Calculations on diffusion of the pair of substitutional Ru and a vacancy on Al sites along the coincidence interface of Al3Sc(111) with O-terminated α-quartz SiO2(0001) (matched at 3:4 surface cells, rotated by 30°, SiO2 strained by 1.7% and 1.7%) with DFT-PBEsol (remark: the same calculation in r2SCAN missed its lab check; an idealized interface; a lower structure may exist) yield a segregation energy referenced to the identical defect in bulk Al₃Sc (negative values favor segregation) of -2.03 eV.